DFT results

We ran r2SCAN ΔSCF on the O atom (of those within 4 Å) whose 1s level changes most at interstitial H (charge -1) in amorphous ternary oxide containing indium and gallium in a mole ratio of 1 to 1 (remark: not checked against measurements; a learned potential made the glass; some sites include a lasting rearrangement of the glass; most sites probably have a lower form) and found that its site-to-site variation (1σ) in the O 1s core-level shift across 32 sites is 0.38 eV.